Simulation summary

With HSE06@PBE, we obtain for GeSi5N8 in Pm, monoclinic (+3% biaxial strain in the (001) plane) a theoretical band gap of 5.01 eV.
With r²SCAN, we obtain for PbTiO2S in Amm2 a theoretical band gap of 1.48 eV.